When MoSeTe (Pmma) is calculated with PBE+D3(BJ), the length of lattice vector a is 13.29 Å, the cell length b is 3.386 Å and the unit cell dimension c is 5.840 Å.

When Sn-site Al (site 3 of 4) in Sn2S3Se (P1) (1 out of 8) is calculated with PBE+D3(BJ), the length of lattice vector a is 3.699 Å, the cell length b is 6.397 Å, the unit cell dimension c is 11.83 Å, the mean dopant–neighbour distance over the 6 closest atoms is 2.471 Å and the lattice volume change on a per-atom basis is -4.326 %.